First-principles data

r2SCAN+rVV10 with HSE06 band edges run on La (001)/LiYF4 (112) finished: φBn = 2.53 eV
r2SCAN+rVV10 with HSE06 band edges run on cubic KCl (100) covered by orthorhombic Pd3Te2 (010) (remark: this method failed a lab check: a barrier's change between two metals on one substrate) finished: φBn = 3.19 eV, φBp = 3.41 eV